{"compound": "a-Si4O5N2", "system": "one Ar atom, bottleneck geometry for a single cell: centre to nearest atom of the empty glass 1.97 Å, ring composition 6 Si, 1 N and 5 O, shortest guest–glass separation Ar···O 2.54 Å", "method": "r2SCAN on r2SCAN+rVV10 geometries", "remark": "not checked against measurements; a learned potential made the glass", "barrier to permeation (highest point of the easiest path through the glass, relative to the free gas) [eV]": 2.42, "barrier to diffusion (highest point of the easiest path through the glass, relative to the lowest site) [eV]": 2.47}
{"compound": "amorphous ZrO2", "system": "one He atom, at one cell's bottleneck, in a ring of 4 Zr and 4 O atoms, centred 1.62 Å from the nearest atom of the undisturbed glass, closest contact He to O 1.90 Å", "method": "r2SCAN+rVV10", "remark": "not checked against measurements; a learned potential made the glass", "barrier to permeation (highest point of the easiest path through the glass, relative to the free gas) [eV]": 1.55, "barrier to diffusion (highest point of the easiest path through the glass, relative to the lowest site) [eV]": 1.40, "zero-point correction to the barrier to permeation [eV]": 0.08}
{"compound": "bond-switching model of amorphous SiO2 at normal density", "system": "one N2 molecule, at the migration bottleneck of one glass model, inside a ring with 7 Si and 7 O members, centred 2.32 Å from the nearest atom before gas insertion, tightest contact 2.53 Å from guest N to host O", "method": "r2SCAN on r2SCAN+rVV10 geometries", "remark": "the same calculation in r2SCAN+rVV10 missed its lab check on average over such films; the glass is a bond-switching model", "barrier to permeation (highest point of the easiest path through the glass, relative to the free gas) [eV]": 1.27, "barrier to diffusion (highest point of the easiest path through the glass, relative to the lowest site) [eV]": 1.35}
{"compound": "borophosphosilicate glass (Si28B6P4O75, B:P:Si = 3:2:14)", "system": "one NO molecule, at the bottleneck of one simulation cell, in a ring of 4 Si, 1 B, 2 P and 7 O atoms, centered 1.88 Å from the nearest atom of the unperturbed glass, shortest contact N–O 2.33 Å", "method": "rev-vdW-DF2 on r2SCAN+rVV10 geometries", "remark": "not checked against measurements; the glass is a bond-switching model; the search can miss sites where the gas takes an electron or reacts", "barrier to permeation (highest point of the easiest path through the glass, relative to the free gas) [eV]": 1.04, "barrier to diffusion (highest point of the easiest path through the glass, relative to the lowest site) [eV]": 1.37}
{"compound": "a-SiC:H with 42 at.% H (modeled as Si40C44H60)", "system": "one Ar atom, in a ring of 9 Si and 9 C atoms at the bottleneck of a single cell, with a closest contact of 2.09 Å (Ar–H), centered 1.56 Å from the nearest atom in the unperturbed amorphous structure", "method": "rev-vdW-DF2 on r2SCAN+rVV10 geometries", "remark": "not checked against measurements; the glass is a bond-switching model", "barrier to permeation (highest point of the easiest path through the glass, relative to the free gas) [eV]": 2.24, "barrier to diffusion (highest point of the easiest path through the glass, relative to the lowest site) [eV]": 2.54}
{"compound": "fluorinated silicate glass (SiOF) containing 7 at.% F (Si36F8O68 cell)", "system": "one Ar atom, at the migration bottleneck of one glass model, inside a ring with 11 Si and 11 O members, centred 2.1 Å from the nearest atom before gas insertion, tightest contact 2.78 Å from guest Ar to host O", "method": "r2SCAN+rVV10", "remark": "not checked against measurements; the glass is a bond-switching model", "barrier to permeation (highest point of the easiest path through the glass, relative to the free gas) [eV]": 0.64, "barrier to diffusion (highest point of the easiest path through the glass, relative to the lowest site) [eV]": 0.90, "zero-point correction to the barrier to permeation [eV]": 0.02}
{"compound": "porous OSG low-k dielectric (SiCOH) with Si:CH3 = 3:2 (represented by Si27C18O45H54)", "system": "one H2 molecule, diffusion bottleneck in a single cell, its center 2.85 Å from the closest atom of the guest-free glass, closest contact d(H···H) = 2.73 Å", "method": "r2SCAN+rVV10", "remark": "not checked against measurements; the glass is a bond-switching model; the gas only turns or shifts at the saddle; a lower path may be missing; the top is approximate, as no saddle converged", "barrier to permeation (highest point of the easiest path through the glass, relative to the free gas) [eV]": -0.04, "barrier to diffusion (highest point of the easiest path through the glass, relative to the lowest site) [eV]": 0.06, "zero-point correction to the barrier to permeation [eV]": 0.03}
{"compound": "hydrogenated amorphous carbon (a-C:H) with 36% H (modelled as C96H54)", "system": "one HCl molecule", "method": "PBE0-D3(BJ) on r2SCAN+rVV10 geometries", "remark": "not checked against measurements; the glass is a bond-switching model; for the intact gas, which may also react with the glass; in some cells a lower path may be missing", "barrier to permeation (highest point of the easiest path through the glass, relative to the free gas, median over 5 cells) [eV]": 2.15, "barrier to diffusion (highest point of the easiest path through the glass, relative to the lowest site, median over 5 cells) [eV]": 2.34}
{"compound": "a-Ta2O5", "system": "one H2O molecule, at the migration bottleneck of one glass model, centred 1.58 Å from the nearest atom before gas insertion, tightest contact 1.45 Å from guest H to host O", "method": "r2SCAN on r2SCAN+rVV10 geometries", "remark": "not checked against measurements; a learned potential made the glass; bonds of the glass change; for the intact gas, which may also react with the glass; the gas reacts beyond the saddle; one of the path's saddles is unconfirmed, so the barrier may be too low; a lower path may be missing", "barrier to permeation (highest point of the easiest path through the glass, relative to the free gas) [eV]": 1.80, "barrier to diffusion (highest point of the easiest path through the glass, relative to the lowest site) [eV]": 2.34}
{"compound": "hybrid organosilica glass (SiCOH) with CH2 substituted for one in four bridging oxygens (simulation cell Si32C16O48H32)", "system": "one HF molecule, diffusion bottleneck in a single cell, its center 2.26 Å from the closest atom of the guest-free glass, closest contact d(H···H) = 1.99 Å", "method": "PBE0-D3(BJ) on r2SCAN+rVV10 geometries", "remark": "not checked against measurements; the glass is a bond-switching model", "barrier to permeation (highest point of the easiest path through the glass, relative to the free gas) [eV]": -0.22, "barrier to diffusion (highest point of the easiest path through the glass, relative to the lowest site) [eV]": 0.34}
{"compound": "amorphous SiOCN with 11 at.% H (Si40O40N18C10H14 model)", "system": "one triplet O2 molecule", "method": "r2SCAN on r2SCAN+rVV10 geometries", "remark": "not checked against measurements; the glass is a bond-switching model; the search can miss sites where the gas takes an electron or reacts; in some cells the barrier is only a lower bound for its path", "barrier to permeation (highest point of the easiest path through the glass, relative to the free gas, median over 5 cells) [eV]": 0.72, "barrier to diffusion (highest point of the easiest path through the glass, relative to the lowest site, median over 5 cells) [eV]": 0.84}
{"compound": "amorphous SiO2 (OH/Si = 1/6, modeled as Si36O75H6)", "system": "one CO2 molecule, bottleneck aperture in one simulation box, ringed by 10 Si and 10 O atoms, centered 1.91 Å from the closest atom of the empty glass, 2.18 Å O-to-H closest contact", "method": "PBE0-D3(BJ) on r2SCAN+rVV10 geometries", "remark": "not checked against measurements; the glass is a bond-switching model", "barrier to permeation (highest point of the easiest path through the glass, relative to the free gas) [eV]": 1.08, "barrier to diffusion (highest point of the easiest path through the glass, relative to the lowest site) [eV]": 1.35}